Relaxed structures from a DFT study of these cases:
- a 2-atom Au cluster on TiN(111), with a full layer of F in the places of the next N
- a single Au adatom on TiN(111), with a full layer of F in the places of the next N
- a 3-atom Au cluster on TiN(111), with a full layer of F in the places of the next N
- a 4-atom Au cluster on TiN(111), with a full layer of F in the places of the next N
- a 5-atom Au cluster on TiN(111), with a full layer of F in the places of the next N
- a 6-atom Au cluster on TiN(111), with a full layer of F in the places of the next N

They can include metastable forms and reference structures, such as a clean host or a free molecule. Learned potentials proposed many of the starting structures, and made any amorphous part.

A slab (Au3F12N36O12Ti48, net moment 0.3 μB), relaxed in r2SCAN+rVV10 with the first 48 atoms held:
111
Lattice="10.3475 0 0 -5.1737 8.9612 0 0 0 27.9" pbc="T T F"
O 1.725 0 2
O 6.898 0 2
O -0.862 1.494 2
O 4.311 1.494 2
O 1.725 2.987 2
O 6.898 2.987 2
O -0.862 4.481 2
O 4.311 4.481 2
O -3.449 5.974 2
O 1.725 5.974 2
O -0.862 7.468 2
O 4.311 7.468 2
Ti 3.449 0 2.95
Ti 8.623 0 2.95
Ti 0.862 1.494 2.95
Ti 6.036 1.494 2.95
Ti -1.725 2.987 2.95
Ti 3.449 2.987 2.95
Ti 0.862 4.481 2.95
Ti 6.036 4.481 2.95
Ti -1.725 5.974 2.95
Ti 3.449 5.974 2.95
Ti -4.312 7.468 2.95
Ti 0.862 7.468 2.95
N 0 0 4.17
N 5.174 0 4.17
N 2.587 1.494 4.17
N 7.761 1.494 4.17
N 0 2.987 4.17
N 5.174 2.987 4.17
N -2.587 4.481 4.17
N 2.587 4.481 4.17
N 0 5.974 4.17
N 5.174 5.974 4.17
N -2.587 7.468 4.17
N 2.587 7.468 4.17
Ti 1.725 0 5.389
Ti 6.898 0 5.389
Ti -0.862 1.494 5.389
Ti 4.311 1.494 5.389
Ti 1.725 2.987 5.389
Ti 6.898 2.987 5.389
Ti -0.862 4.481 5.389
Ti 4.311 4.481 5.389
Ti -3.449 5.974 5.389
Ti 1.725 5.974 5.389
Ti -0.862 7.468 5.389
Ti 4.311 7.468 5.389
N 3.452 0 6.633
N 8.624 -0.001 6.625
N 0.86 1.493 6.62
N 6.034 1.495 6.625
N 3.454 2.985 6.624
N 8.622 2.985 6.633
N 0.86 4.483 6.621
N 6.035 4.476 6.621
N -1.722 5.975 6.624
N 3.449 5.975 6.632
N 0.862 7.467 6.622
N 6.034 7.469 6.621
Ti 0.004 0.002 7.867
Ti 2.575 1.501 7.87
Ti 7.752 1.482 7.878
Ti 0.012 2.987 7.874
Ti 5.178 2.988 7.878
Ti 2.58 4.471 7.869
Ti 7.753 4.489 7.871
Ti 0.003 5.976 7.868
Ti 5.186 5.971 7.869
Ti -2.596 7.459 7.875
Ti 2.576 7.478 7.881
Ti 0.015 8.959 7.877
N 1.72 2.986 9.045
N 6.896 5.974 9.046
N 1.71 0.002 9.081
N 4.318 1.498 9.102
N 9.487 1.485 9.095
N 6.887 2.983 9.097
N -0.857 4.491 9.091
N 4.32 4.468 9.088
N 1.715 5.976 9.089
N -0.854 7.462 9.096
N 4.315 7.473 9.095
N 1.722 8.959 9.053
Ti 8.576 0.002 10.189
Ti 6.072 1.448 10.207
Ti 0.885 1.523 10.175
Ti 3.397 2.991 10.18
Ti 8.617 2.992 10.17
Ti 0.89 4.453 10.174
Ti 6.064 4.518 10.183
Ti -1.768 5.977 10.177
Ti 3.448 5.956 10.168
Ti -4.285 7.44 10.173
Ti 0.889 7.502 10.192
Ti -1.743 8.959 10.169
F 5.161 2.999 11.295
F 0.006 0 11.357
F 2.588 1.481 11.421
F 7.818 1.527 11.413
F -0.008 2.991 11.408
F -2.569 4.475 11.423
F 2.583 4.497 11.427
F -0.004 5.968 11.358
F 5.162 5.993 11.405
F 2.624 7.417 11.409
F -2.584 7.477 11.427
F -0.062 8.938 11.392
Au 5.817 1.894 14.004
Au 4.656 4.147 14.128
Au 1.801 8.606 14.051

A slab (Au3F12N36O12Ti48, net moment 1 μB), relaxed in r2SCAN+rVV10 with the first 48 atoms held:
111
Lattice="10.3475 0 0 -5.1737 8.9612 0 0 0 27.9" pbc="T T F"
O 1.725 0 2
O 6.898 0 2
O -0.862 1.494 2
O 4.311 1.494 2
O 1.725 2.987 2
O 6.898 2.987 2
O -0.862 4.481 2
O 4.311 4.481 2
O -3.449 5.974 2
O 1.725 5.974 2
O -0.862 7.468 2
O 4.311 7.468 2
Ti 3.449 0 2.95
Ti 8.623 0 2.95
Ti 0.862 1.494 2.95
Ti 6.036 1.494 2.95
Ti -1.725 2.987 2.95
Ti 3.449 2.987 2.95
Ti 0.862 4.481 2.95
Ti 6.036 4.481 2.95
Ti -1.725 5.974 2.95
Ti 3.449 5.974 2.95
Ti -4.312 7.468 2.95
Ti 0.862 7.468 2.95
N 0 0 4.17
N 5.174 0 4.17
N 2.587 1.494 4.17
N 7.761 1.494 4.17
N 0 2.987 4.17
N 5.174 2.987 4.17
N -2.587 4.481 4.17
N 2.587 4.481 4.17
N 0 5.974 4.17
N 5.174 5.974 4.17
N -2.587 7.468 4.17
N 2.587 7.468 4.17
Ti 1.725 0 5.389
Ti 6.898 0 5.389
Ti -0.862 1.494 5.389
Ti 4.311 1.494 5.389
Ti 1.725 2.987 5.389
Ti 6.898 2.987 5.389
Ti -0.862 4.481 5.389
Ti 4.311 4.481 5.389
Ti -3.449 5.974 5.389
Ti 1.725 5.974 5.389
Ti -0.862 7.468 5.389
Ti 4.311 7.468 5.389
N 3.448 -0.001 6.628
N 8.624 0 6.621
N 0.862 1.493 6.625
N 6.036 1.496 6.624
N -1.726 2.987 6.628
N 3.45 2.988 6.621
N 0.861 4.482 6.624
N 6.036 4.479 6.625
N -1.724 5.974 6.623
N 3.449 5.975 6.628
N -4.311 7.468 6.624
N 0.862 7.465 6.624
Ti 5.178 0.001 7.868
Ti 10.345 0 7.868
Ti 2.588 1.501 7.873
Ti 7.76 1.486 7.875
Ti 0.003 2.988 7.877
Ti 5.169 2.985 7.875
Ti -2.587 4.487 7.872
Ti 2.585 4.475 7.87
Ti -0.006 5.974 7.875
Ti 5.179 5.975 7.876
Ti -2.586 7.459 7.877
Ti 2.587 7.476 7.874
N 6.902 0.003 9.065
N 4.314 1.501 9.082
N 9.486 1.488 9.084
N 1.727 2.986 9.065
N 6.894 2.985 9.095
N -0.861 4.486 9.086
N 4.311 4.476 9.084
N -3.446 5.975 9.069
N 1.719 5.974 9.091
N -0.863 7.461 9.091
N 4.311 7.473 9.081
N -3.452 8.959 9.091
Ti 3.453 0.008 10.16
Ti 0.865 1.514 10.171
Ti 6.04 1.476 10.169
Ti -1.712 2.989 10.171
Ti 3.431 2.988 10.172
Ti 0.868 4.453 10.171
Ti 6.039 4.506 10.173
Ti -1.744 5.967 10.182
Ti 3.458 5.974 10.17
Ti 6.03 7.445 10.171
Ti 0.873 7.488 10.162
Ti 3.436 8.96 10.171
F 0 0.002 11.396
F 2.592 1.484 11.424
F 7.757 1.496 11.42
F -0.004 2.984 11.435
F 5.174 2.982 11.396
F 2.59 4.486 11.419
F 7.751 4.458 11.418
F 0.025 5.977 11.38
F 5.165 5.973 11.436
F -2.596 7.497 11.404
F 2.582 7.464 11.423
F -0.01 8.953 11.496
Au -0.413 8.181 13.714
Au -1.728 5.884 14.178
Au -0.763 7.468 16.109

A slab (Au3F12N36O12Ti48, net moment 1 μB), relaxed in r2SCAN+rVV10 with the first 48 atoms held:
111
Lattice="10.3475 0 0 -5.1737 8.9612 0 0 0 27.9" pbc="T T F"
O 1.725 0 2
O 6.898 0 2
O -0.862 1.494 2
O 4.311 1.494 2
O 1.725 2.987 2
O 6.898 2.987 2
O -0.862 4.481 2
O 4.311 4.481 2
O -3.449 5.974 2
O 1.725 5.974 2
O -0.862 7.468 2
O 4.311 7.468 2
Ti 3.449 0 2.95
Ti 8.623 0 2.95
Ti 0.862 1.494 2.95
Ti 6.036 1.494 2.95
Ti -1.725 2.987 2.95
Ti 3.449 2.987 2.95
Ti 0.862 4.481 2.95
Ti 6.036 4.481 2.95
Ti -1.725 5.974 2.95
Ti 3.449 5.974 2.95
Ti -4.312 7.468 2.95
Ti 0.862 7.468 2.95
N 0 0 4.17
N 5.174 0 4.17
N 2.587 1.494 4.17
N 7.761 1.494 4.17
N 0 2.987 4.17
N 5.174 2.987 4.17
N -2.587 4.481 4.17
N 2.587 4.481 4.17
N 0 5.974 4.17
N 5.174 5.974 4.17
N -2.587 7.468 4.17
N 2.587 7.468 4.17
Ti 1.725 0 5.389
Ti 6.898 0 5.389
Ti -0.862 1.494 5.389
Ti 4.311 1.494 5.389
Ti 1.725 2.987 5.389
Ti 6.898 2.987 5.389
Ti -0.862 4.481 5.389
Ti 4.311 4.481 5.389
Ti -3.449 5.974 5.389
Ti 1.725 5.974 5.389
Ti -0.862 7.468 5.389
Ti 4.311 7.468 5.389
N 3.45 0.002 6.623
N 0.863 1.494 6.623
N 6.036 1.494 6.627
N -1.725 2.989 6.623
N 3.449 2.986 6.624
N 0.863 4.481 6.627
N 6.036 4.481 6.623
N -1.724 5.974 6.624
N 3.448 5.974 6.625
N -4.312 7.468 6.627
N 0.864 7.467 6.623
N 3.449 8.96 6.624
Ti -0.002 0.005 7.872
Ti 2.586 1.492 7.873
Ti 7.766 1.494 7.873
Ti -0.003 2.982 7.873
Ti 5.172 2.992 7.873
Ti -2.588 4.482 7.872
Ti 2.591 4.481 7.876
Ti -0.002 5.978 7.874
Ti 5.17 5.971 7.875
Ti -2.583 7.469 7.873
Ti 2.588 7.466 7.874
Ti 0 8.957 7.873
N 1.726 0.006 9.086
N -0.86 1.495 9.069
N 4.309 1.493 9.088
N 1.726 2.984 9.084
N 6.901 2.989 9.084
N -0.866 4.481 9.087
N 4.312 4.481 9.072
N 1.726 5.978 9.089
N 6.899 5.969 9.081
N -0.863 7.468 9.067
N 4.308 7.467 9.094
N 1.725 8.957 9.081
Ti 8.616 0.02 10.16
Ti 0.854 1.506 10.166
Ti 6.039 1.492 10.17
Ti 3.457 3.002 10.172
Ti 8.63 2.973 10.171
Ti 0.863 4.481 10.171
Ti 6.023 4.476 10.17
Ti -1.72 5.99 10.171
Ti 3.454 5.956 10.18
Ti -4.298 7.459 10.158
Ti 0.842 7.468 10.171
Ti -1.717 8.946 10.171
F 5.174 0.006 11.422
F 2.583 1.49 11.402
F 7.761 1.491 11.43
F 0.001 2.986 11.427
F 5.177 2.981 11.422
F -2.585 4.48 11.398
F 2.574 4.467 11.423
F -0.001 5.97 11.422
F 5.198 5.98 11.412
F -2.597 7.471 11.43
F 2.578 7.488 11.388
F 5.173 8.954 11.474
Au 4.761 8.233 13.698
Au 3.394 5.981 14.21
Au 4.398 7.58 16.108

A slab (Au3F12N36O12Ti48, net moment 0.8 μB), relaxed in r2SCAN+rVV10 with the first 48 atoms held:
111
Lattice="10.3475 0 0 -5.1737 8.9612 0 0 0 27.9" pbc="T T F"
O 1.725 0 2
O 6.898 0 2
O -0.862 1.494 2
O 4.311 1.494 2
O 1.725 2.987 2
O 6.898 2.987 2
O -0.862 4.481 2
O 4.311 4.481 2
O -3.449 5.974 2
O 1.725 5.974 2
O -0.862 7.468 2
O 4.311 7.468 2
Ti 3.449 0 2.95
Ti 8.623 0 2.95
Ti 0.862 1.494 2.95
Ti 6.036 1.494 2.95
Ti -1.725 2.987 2.95
Ti 3.449 2.987 2.95
Ti 0.862 4.481 2.95
Ti 6.036 4.481 2.95
Ti -1.725 5.974 2.95
Ti 3.449 5.974 2.95
Ti -4.312 7.468 2.95
Ti 0.862 7.468 2.95
N 0 0 4.17
N 5.174 0 4.17
N 2.587 1.494 4.17
N 7.761 1.494 4.17
N 0 2.987 4.17
N 5.174 2.987 4.17
N -2.587 4.481 4.17
N 2.587 4.481 4.17
N 0 5.974 4.17
N 5.174 5.974 4.17
N -2.587 7.468 4.17
N 2.587 7.468 4.17
Ti 1.725 0 5.389
Ti 6.898 0 5.389
Ti -0.862 1.494 5.389
Ti 4.311 1.494 5.389
Ti 1.725 2.987 5.389
Ti 6.898 2.987 5.389
Ti -0.862 4.481 5.389
Ti 4.311 4.481 5.389
Ti -3.449 5.974 5.389
Ti 1.725 5.974 5.389
Ti -0.862 7.468 5.389
Ti 4.311 7.468 5.389
N 8.62 0.004 6.624
N 0.865 1.492 6.626
N 6.032 1.494 6.622
N -1.717 2.981 6.626
N 3.454 2.983 6.619
N 0.863 4.475 6.619
N 6.041 4.49 6.617
N -1.726 5.977 6.629
N 3.459 5.989 6.617
N -4.309 7.472 6.632
N 0.86 7.465 6.619
N -1.736 8.96 6.627
Ti -0.004 0.012 7.844
Ti -2.581 4.471 7.838
Ti 2.605 4.493 7.818
Ti -0.011 8.957 7.833
Ti 2.597 1.519 7.873
Ti 7.751 1.496 7.879
Ti 0.009 2.973 7.879
Ti 5.184 3.001 7.86
Ti 0.002 5.963 7.868
Ti 5.182 5.978 7.879
Ti -2.579 7.466 7.896
Ti 2.577 7.475 7.867
N 4.335 4.503 9.046
N 1.723 0.005 9.067
N 6.884 0 9.075
N 4.268 1.444 9.123
N -0.831 1.494 9.126
N 1.712 2.925 9.091
N 6.909 2.995 9.052
N -0.846 4.491 9.092
N -3.459 5.997 9.119
N 1.731 5.98 9.051
N -0.867 7.477 9.078
N 4.302 7.483 9.089
Ti 6.02 1.51 10.129
Ti 3.456 3.048 10.133
Ti 0.947 4.452 10.13
Ti 8.639 0.023 10.205
Ti -1.734 3.005 10.169
Ti 6.061 4.465 10.157
Ti -1.727 5.982 10.202
Ti 3.439 5.955 10.161
Ti 0.842 7.467 10.156
Ti 5.962 7.535 10.25
Ti -1.783 8.843 10.311
Ti 0.862 1.33 10.36
F 5.238 0.067 11.387
F 7.617 1.594 11.384
F 2.68 1.799 11.445
F 5.179 3.007 11.38
F 0.025 3.062 11.366
F -2.586 4.479 11.427
F 2.621 4.503 11.418
F 0.184 5.845 11.353
F 5.187 5.91 11.398
F 2.482 7.396 11.368
F -3.377 8.684 11.55
F -1.686 7.226 11.671
Au 9.81 0.073 12.445
Au 4.401 7.673 14.717
Au -0.704 1.298 14.787

A slab (Au3F12N36O12Ti48, net moment 0.6 μB), relaxed in RPBE with the first 48 atoms held:
111
Lattice="10.3475 0 0 -5.1737 8.9612 0 0 0 27.9" pbc="T T F"
O 1.725 0 2
O 6.898 0 2
O -0.862 1.494 2
O 4.311 1.494 2
O 1.725 2.987 2
O 6.898 2.987 2
O -0.862 4.481 2
O 4.311 4.481 2
O -3.449 5.974 2
O 1.725 5.974 2
O -0.862 7.468 2
O 4.311 7.468 2
Ti 3.449 0 2.95
Ti 8.623 0 2.95
Ti 0.862 1.494 2.95
Ti 6.036 1.494 2.95
Ti -1.725 2.987 2.95
Ti 3.449 2.987 2.95
Ti 0.862 4.481 2.95
Ti 6.036 4.481 2.95
Ti -1.725 5.974 2.95
Ti 3.449 5.974 2.95
Ti -4.312 7.468 2.95
Ti 0.862 7.468 2.95
N 0 0 4.17
N 5.174 0 4.17
N 2.587 1.494 4.17
N 7.761 1.494 4.17
N 0 2.987 4.17
N 5.174 2.987 4.17
N -2.587 4.481 4.17
N 2.587 4.481 4.17
N 0 5.974 4.17
N 5.174 5.974 4.17
N -2.587 7.468 4.17
N 2.587 7.468 4.17
Ti 1.725 0 5.389
Ti 6.898 0 5.389
Ti -0.862 1.494 5.389
Ti 4.311 1.494 5.389
Ti 1.725 2.987 5.389
Ti 6.898 2.987 5.389
Ti -0.862 4.481 5.389
Ti 4.311 4.481 5.389
Ti -3.449 5.974 5.389
Ti 1.725 5.974 5.389
Ti -0.862 7.468 5.389
Ti 4.311 7.468 5.389
N 3.45 0 6.659
N 8.623 0.001 6.661
N 0.862 1.495 6.659
N 6.035 1.493 6.658
N -1.723 2.987 6.659
N 3.449 2.987 6.661
N 0.862 4.481 6.658
N 6.035 4.481 6.658
N -1.724 5.974 6.661
N 3.45 5.974 6.657
N -4.311 7.467 6.658
N 0.862 7.469 6.657
Ti 0.004 -0.001 7.923
Ti 5.174 0 7.923
Ti 2.585 1.491 7.925
Ti 7.758 1.496 7.924
Ti 0.001 2.988 7.927
Ti 5.177 2.987 7.925
Ti 2.585 4.484 7.922
Ti 7.758 4.478 7.922
Ti 0.004 5.975 7.924
Ti 5.174 5.974 7.924
Ti -2.589 7.47 7.925
Ti 2.585 7.465 7.923
N 1.725 0 9.148
N 6.897 2.987 9.147
N 1.724 5.975 9.146
N 6.896 0 9.16
N -0.862 1.495 9.163
N 4.312 1.492 9.162
N 1.722 2.989 9.161
N -0.861 4.48 9.163
N 4.313 4.483 9.162
N 6.896 5.974 9.16
N -0.861 7.47 9.162
N 4.313 7.466 9.161
Ti 3.437 0.001 10.271
Ti 8.621 0 10.27
Ti 0.87 1.484 10.272
Ti 6.044 1.502 10.272
Ti 3.446 2.988 10.271
Ti 8.608 2.988 10.274
Ti 0.871 4.492 10.273
Ti 6.045 4.471 10.27
Ti -1.727 5.973 10.271
Ti 3.435 5.974 10.269
Ti -4.304 7.479 10.27
Ti 0.869 7.458 10.27
F -0.002 2.992 11.538
F 5.172 5.975 11.545
F 2.595 1.494 11.571
F 7.761 1.485 11.565
F 5.165 2.986 11.563
F -2.586 4.49 11.565
F 2.592 4.48 11.571
F -0.002 5.975 11.566
F -2.586 7.468 11.57
F 2.588 7.469 11.569
F 0 8.96 11.55
F 5.169 8.957 11.565
Au 0.71 2.038 15.291
Au 6.288 3.671 15.44
Au -1.499 3.358 15.451

A slab (Au3F12N36O12Ti48), relaxed in PBEsol with the first 48 atoms held:
111
Lattice="10.3475 0 0 -5.1737 8.9612 0 0 0 27.9" pbc="T T F"
O 1.725 0 2
O 6.898 0 2
O -0.862 1.494 2
O 4.311 1.494 2
O 1.725 2.987 2
O 6.898 2.987 2
O -0.862 4.481 2
O 4.311 4.481 2
O -3.449 5.974 2
O 1.725 5.974 2
O -0.862 7.468 2
O 4.311 7.468 2
Ti 3.449 0 2.95
Ti 8.623 0 2.95
Ti 0.862 1.494 2.95
Ti 6.036 1.494 2.95
Ti -1.725 2.987 2.95
Ti 3.449 2.987 2.95
Ti 0.862 4.481 2.95
Ti 6.036 4.481 2.95
Ti -1.725 5.974 2.95
Ti 3.449 5.974 2.95
Ti -4.312 7.468 2.95
Ti 0.862 7.468 2.95
N 0 0 4.17
N 5.174 0 4.17
N 2.587 1.494 4.17
N 7.761 1.494 4.17
N 0 2.987 4.17
N 5.174 2.987 4.17
N -2.587 4.481 4.17
N 2.587 4.481 4.17
N 0 5.974 4.17
N 5.174 5.974 4.17
N -2.587 7.468 4.17
N 2.587 7.468 4.17
Ti 1.725 0 5.389
Ti 6.898 0 5.389
Ti -0.862 1.494 5.389
Ti 4.311 1.494 5.389
Ti 1.725 2.987 5.389
Ti 6.898 2.987 5.389
Ti -0.862 4.481 5.389
Ti 4.311 4.481 5.389
Ti -3.449 5.974 5.389
Ti 1.725 5.974 5.389
Ti -0.862 7.468 5.389
Ti 4.311 7.468 5.389
N 3.449 0.002 6.611
N 8.624 0.003 6.614
N 0.862 1.495 6.614
N 6.037 1.494 6.611
N -1.722 2.986 6.613
N 3.449 2.986 6.614
N 0.86 4.479 6.61
N 6.036 4.481 6.609
N -1.725 5.974 6.614
N 3.451 5.974 6.61
N -4.312 7.469 6.611
N 0.862 7.469 6.609
Ti 0.006 0.003 7.849
Ti 5.175 0.001 7.841
Ti 5.18 2.987 7.849
Ti 2.583 4.482 7.842
Ti 7.758 4.477 7.845
Ti 0.003 5.976 7.848
Ti 5.175 5.975 7.849
Ti -2.59 7.472 7.849
Ti 2.585 7.464 7.844
Ti 2.582 1.492 7.856
Ti 7.759 1.498 7.856
Ti 0.002 2.985 7.855
N 6.895 0.003 9.048
N 6.897 2.985 9.043
N 4.316 4.483 9.049
N 1.726 5.979 9.032
N 6.896 5.972 9.047
N -0.858 7.47 9.046
N 4.316 7.462 9.046
N 1.723 0.004 9.05
N -0.859 1.497 9.068
N 4.311 1.493 9.05
N 1.716 2.983 9.056
N -0.861 4.478 9.054
Ti 6.036 1.501 10.136
Ti 3.443 2.994 10.123
Ti 8.603 2.995 10.145
Ti 0.877 4.497 10.124
Ti 6.05 4.47 10.132
Ti -1.728 5.974 10.123
Ti 3.435 5.972 10.123
Ti -4.304 7.474 10.127
Ti 0.871 7.464 10.123
Ti 3.449 8.949 10.124
Ti -1.728 8.956 10.125
Ti 0.868 1.483 10.165
F 7.754 1.456 11.333
F -0.001 3.04 11.318
F 5.17 5.973 11.345
F 2.648 1.492 11.361
F 5.147 2.998 11.355
F -2.586 4.51 11.364
F 2.591 4.483 11.368
F -0.001 5.983 11.357
F -2.583 7.466 11.366
F 2.585 7.46 11.363
F 5.151 8.916 11.355
F -0.002 8.952 11.35
Au 1.058 1.589 14.004
Au 8.979 2.22 14.146
Au 6.512 2.672 14.229

A slab (Au3F12N36O12Ti48, net moment 0.9 μB), relaxed in RPBE with the first 48 atoms held:
111
Lattice="10.3475 0 0 -5.1737 8.9612 0 0 0 27.9" pbc="T T F"
O 1.725 0 2
O 6.898 0 2
O -0.862 1.494 2
O 4.311 1.494 2
O 1.725 2.987 2
O 6.898 2.987 2
O -0.862 4.481 2
O 4.311 4.481 2
O -3.449 5.974 2
O 1.725 5.974 2
O -0.862 7.468 2
O 4.311 7.468 2
Ti 3.449 0 2.95
Ti 8.623 0 2.95
Ti 0.862 1.494 2.95
Ti 6.036 1.494 2.95
Ti -1.725 2.987 2.95
Ti 3.449 2.987 2.95
Ti 0.862 4.481 2.95
Ti 6.036 4.481 2.95
Ti -1.725 5.974 2.95
Ti 3.449 5.974 2.95
Ti -4.312 7.468 2.95
Ti 0.862 7.468 2.95
N 0 0 4.17
N 5.174 0 4.17
N 2.587 1.494 4.17
N 7.761 1.494 4.17
N 0 2.987 4.17
N 5.174 2.987 4.17
N -2.587 4.481 4.17
N 2.587 4.481 4.17
N 0 5.974 4.17
N 5.174 5.974 4.17
N -2.587 7.468 4.17
N 2.587 7.468 4.17
Ti 1.725 0 5.389
Ti 6.898 0 5.389
Ti -0.862 1.494 5.389
Ti 4.311 1.494 5.389
Ti 1.725 2.987 5.389
Ti 6.898 2.987 5.389
Ti -0.862 4.481 5.389
Ti 4.311 4.481 5.389
Ti -3.449 5.974 5.389
Ti 1.725 5.974 5.389
Ti -0.862 7.468 5.389
Ti 4.311 7.468 5.389
N 3.449 0.002 6.657
N 0.864 1.495 6.658
N 6.036 1.494 6.663
N -1.725 2.989 6.657
N 3.448 2.986 6.659
N 0.862 4.481 6.663
N 6.037 4.481 6.659
N -1.725 5.973 6.659
N 3.449 5.976 6.657
N -4.311 7.467 6.663
N 0.864 7.468 6.659
N 3.448 8.96 6.659
Ti -0.002 0.006 7.919
Ti 2.587 1.492 7.928
Ti 7.767 1.496 7.925
Ti -0.004 2.983 7.925
Ti 5.172 2.993 7.924
Ti -2.586 4.479 7.923
Ti 2.593 4.483 7.922
Ti -0.002 5.98 7.925
Ti 5.169 5.97 7.926
Ti -2.581 7.47 7.925
Ti 2.588 7.466 7.928
Ti -0.005 8.956 7.921
N -0.862 1.496 9.136
N 4.312 4.481 9.138
N -0.862 7.469 9.138
N 1.729 0.005 9.162
N 4.307 1.493 9.167
N 1.725 2.98 9.173
N 6.901 2.992 9.163
N -0.867 4.481 9.167
N -3.449 5.973 9.173
N 1.727 5.978 9.164
N 4.306 7.466 9.166
N 1.73 8.958 9.173
Ti 8.645 0.022 10.271
Ti 0.834 1.482 10.271
Ti 6.035 1.5 10.269
Ti 3.464 3.01 10.271
Ti 8.631 2.967 10.27
Ti 0.863 4.487 10.269
Ti 6.012 4.475 10.271
Ti -1.709 5.995 10.271
Ti 3.457 5.952 10.271
Ti -4.314 7.479 10.269
Ti 0.838 7.463 10.271
Ti -1.713 8.94 10.271
F 2.583 1.493 11.547
F -2.587 4.482 11.546
F 2.591 7.473 11.545
F 0.006 0 11.636
F 5.178 0.006 11.58
F 7.758 1.49 11.585
F 0.005 2.988 11.581
F 5.176 2.982 11.59
F 2.579 4.478 11.585
F 0.003 5.969 11.589
F 5.179 5.985 11.579
F -2.597 7.469 11.585
Au 5.112 8.826 14.595
Au 4.072 7.141 16.362
Au 0.298 0.47 17.136

A slab (Au3F12N36O12Ti48, net moment 0.9 μB), relaxed in PBEsol with the first 48 atoms held:
111
Lattice="10.3475 0 0 -5.1737 8.9612 0 0 0 27.9" pbc="T T F"
O 1.725 0 2
O 6.898 0 2
O -0.862 1.494 2
O 4.311 1.494 2
O 1.725 2.987 2
O 6.898 2.987 2
O -0.862 4.481 2
O 4.311 4.481 2
O -3.449 5.974 2
O 1.725 5.974 2
O -0.862 7.468 2
O 4.311 7.468 2
Ti 3.449 0 2.95
Ti 8.623 0 2.95
Ti 0.862 1.494 2.95
Ti 6.036 1.494 2.95
Ti -1.725 2.987 2.95
Ti 3.449 2.987 2.95
Ti 0.862 4.481 2.95
Ti 6.036 4.481 2.95
Ti -1.725 5.974 2.95
Ti 3.449 5.974 2.95
Ti -4.312 7.468 2.95
Ti 0.862 7.468 2.95
N 0 0 4.17
N 5.174 0 4.17
N 2.587 1.494 4.17
N 7.761 1.494 4.17
N 0 2.987 4.17
N 5.174 2.987 4.17
N -2.587 4.481 4.17
N 2.587 4.481 4.17
N 0 5.974 4.17
N 5.174 5.974 4.17
N -2.587 7.468 4.17
N 2.587 7.468 4.17
Ti 1.725 0 5.389
Ti 6.898 0 5.389
Ti -0.862 1.494 5.389
Ti 4.311 1.494 5.389
Ti 1.725 2.987 5.389
Ti 6.898 2.987 5.389
Ti -0.862 4.481 5.389
Ti 4.311 4.481 5.389
Ti -3.449 5.974 5.389
Ti 1.725 5.974 5.389
Ti -0.862 7.468 5.389
Ti 4.311 7.468 5.389
N 3.45 0 6.612
N 8.623 0 6.612
N 0.863 1.494 6.612
N 6.036 1.494 6.613
N -1.725 2.989 6.612
N 3.449 2.987 6.612
N 0.862 4.481 6.613
N 6.036 4.481 6.612
N -1.724 5.975 6.612
N 3.449 5.973 6.612
N -4.312 7.468 6.613
N 0.863 7.468 6.612
Ti 0 0.002 7.848
Ti 2.587 1.491 7.85
Ti 7.764 1.496 7.85
Ti -0.003 2.986 7.85
Ti 5.174 2.988 7.85
Ti -2.588 4.481 7.848
Ti 2.587 4.481 7.848
Ti 0 5.976 7.85
Ti 5.171 5.974 7.85
Ti -2.586 7.471 7.85
Ti 0 8.96 7.848
Ti 2.588 7.466 7.85
N 6.899 2.988 9.049
N 4.312 4.482 9.048
N 1.725 5.975 9.049
N -0.862 7.468 9.047
N 1.724 0.002 9.052
N 6.898 -0.001 9.051
N -0.861 1.494 9.051
N 4.311 1.493 9.052
N 1.724 2.986 9.052
N -0.863 4.48 9.052
N -3.449 5.973 9.051
N 4.311 7.468 9.055
Ti 8.613 0.004 10.117
Ti 0.866 1.503 10.12
Ti 6.035 1.497 10.126
Ti 3.454 2.993 10.126
Ti 8.622 2.986 10.125
Ti 0.864 4.486 10.126
Ti 6.033 4.476 10.126
Ti -1.72 5.977 10.126
Ti 3.448 5.969 10.129
Ti -4.304 7.46 10.117
Ti 0.857 7.464 10.126
Ti -1.723 8.958 10.125
F 5.173 0.001 11.375
F 2.582 1.493 11.375
F 7.764 1.49 11.38
F 0.002 2.983 11.378
F 5.174 2.986 11.381
F -2.586 4.481 11.372
F 2.585 4.478 11.379
F 0 5.973 11.381
F 5.178 5.981 11.375
F -2.593 7.469 11.381
F 2.591 7.474 11.373
F 5.171 8.957 11.449
Au 4.914 8.512 13.717
Au 3.782 6.61 15.109
Au 5.018 8.669 16.261
